Computed values

Crystal  Symmetry  Case  Method  Remark  Result
FeLa3O6  Cmc21  substitutional nitrogen impurity at the oxygen site (site 3 of 4), 8.33% N doping  PBEsol  -  net μ_spin per cell 9 Bohr magnetons; highest spin magnetic moment among all atomic sites 3.738 Bohr magnetons
MnS  I-4m2  substitutional indium impurity at the manganese site, 1 in every 16 substituted  r2SCAN+rVV10  -  net μ_spin per cell 4 Bohr magnetons; highest spin magnetic moment among all atomic sites 4.251 Bohr magnetons
KLiSO4  P63  P substituting for O (2-fold site), 1 in 24  r2SCAN  -  net μ_spin per cell 1 Bohr magnetons; highest spin magnetic moment among all atomic sites 0.364 Bohr magnetons
Ag2InNiF8  P2/m  neutral F vacancy (next to 1 In and 1 Ni), 24-atom cell  HSE06  -  net μ_spin per cell 3.768 Bohr magnetons; highest spin magnetic moment among all atomic sites 1.775 Bohr magnetons
CaO8Te3  C2/c  substitutional phosphorus impurity at the oxygen site (site 2 of 4), 1 in every 16 substituted  PBEsol  -  net μ_spin per cell 1 Bohr magnetons; highest spin magnetic moment among all atomic sites 0.159 Bohr magnetons
AgCNS  Pnnm  substitutional antimony impurity at the sulfur site, 1 in every 16 substituted  PBEsol  -  net μ_spin per cell 0.995 Bohr magnetons; highest spin magnetic moment among all atomic sites 0.088 Bohr magnetons
ilmenite-type CaO3Sn  -  substitutional gadolinium impurity at the calcium site, 25% Gd doping  HSE06  doubtful  net μ_spin per cell 7 Bohr magnetons; highest spin magnetic moment among all atomic sites 6.926 Bohr magnetons
Br6LaRbTl2  R3  substitutional selenium impurity at the bromine site (2-fold site), 16.7% Se doping  rVV10  -  net μ_spin per cell 0.971 Bohr magnetons; highest spin magnetic moment among all atomic sites 0.397 Bohr magnetons
Mg2C3  P21/c  Cl substituting for C (2-fold site), 1 in 18  r2SCAN  -  net μ_spin per cell 0.999 Bohr magnetons; highest spin magnetic moment among all atomic sites 0.167 Bohr magnetons
Mg2Cd2ZnS5  Imm2  As substituting for S (site 5 of 5), 1 in 15  PBEsol  -  net μ_spin per cell 1 Bohr magnetons; highest spin magnetic moment among all atomic sites 0.333 Bohr magnetons
AgCo2GaF8  Cmmm  Zn substituting for Ag, 1 in 4  PBEsol  not the ground state; doubtful: the cell isn't fully relaxed  net μ_spin per cell 23 Bohr magnetons; highest spin magnetic moment among all atomic sites 2.512 Bohr magnetons
galena (PbS)  Fm-3m  substitutional iridium impurity at the lead site, 1 in every 16 substituted  HSE06  doubtful  net μ_spin per cell 0.999 Bohr magnetons
BiNaO6Ti2  P4mm  substitutional tin impurity at the bismuth site, 1 in every 4 substituted  HLE17  -  net μ_spin per cell 1 Bohr magnetons; highest spin magnetic moment among all atomic sites 0.383 Bohr magnetons
Cm3CdO4  R-3m  neutral Cd vacancy, 32-atom cell  HSE12  -  net μ_spin per cell 0.030 Bohr magnetons; highest spin magnetic moment among all atomic sites 6.618 Bohr magnetons
MgNb2O8Zr  P2  substitutional yttrium impurity at the zirconium site, 1 in every 4 substituted  Hartree-Fock  doubtful: the cell isn't fully relaxed  net μ_spin per cell 1 Bohr magnetons; highest spin magnetic moment among all atomic sites 0.575 Bohr magnetons
LiLa2MoO6  P21/c  S substituting for O (site 2 of 3), 1 in 24  r2SCAN+rVV10  -  net μ_spin per cell 4 Bohr magnetons; highest spin magnetic moment among all atomic sites 0.546 Bohr magnetons
HgO2Rb2  I4/mmm  substitutional nitrogen impurity at the oxygen site, 1 in every 18 substituted  PBEsol  -  net μ_spin per cell 1 Bohr magnetons; highest spin magnetic moment among all atomic sites 0.635 Bohr magnetons
orthorhombic CsMnO4  Pnma  substitutional iron impurity at the manganese site, 1 in every 4 substituted  PBEsol  -  net μ_spin per cell 1 Bohr magnetons; highest spin magnetic moment among all atomic sites 0.589 Bohr magnetons
ordered InP0.75Sb0.25  P1  neutral phosphorus vacancy (site 1 of 3), 32-atom host supercell  LDA  doubtful  net μ_spin per cell 0.254 Bohr magnetons; highest spin magnetic moment among all atomic sites 0.047 Bohr magnetons
Hf2N5TiV2  R3m  substitutional oxygen impurity at the nitrogen site (site 1 of 5), 1 in every 20 substituted  PBEsol  doubtful: the cells may be in different spin or electronic states, so their differences needn't come from the stated change  net μ_spin per cell 0.204 Bohr magnetons
Ag2BaF8Ir  P2/m  neutral fluorine vacancy (2-fold site), 36-atom host supercell  HSEsol  -  net μ_spin per cell 2 Bohr magnetons; highest spin magnetic moment among all atomic sites 0.615 Bohr magnetons
24R-CSi  -  substitutional zinc impurity at the silicon site (site 1 of 8), 4.17% Zn doping  Hartree-Fock  -  net μ_spin per cell 2 Bohr magnetons; highest spin magnetic moment among all atomic sites 0.427 Bohr magnetons
CGe2Sn  P-6m2  neutral tin vacancy, 32-atom host supercell  r2SCAN  doubtful: the moment doesn't fit the electron count, so bands are partly filled on this k-mesh  net μ_spin per cell 1.375 Bohr magnetons; highest spin magnetic moment among all atomic sites 0.306 Bohr magnetons
kagome-staircase Ni3O8V2  -  substitutional niobium impurity at the vanadium site, 1 in every 4 substituted  PBEsol+U  -  net μ_spin per cell 12 Bohr magnetons; highest spin magnetic moment among all atomic sites 1.781 Bohr magnetons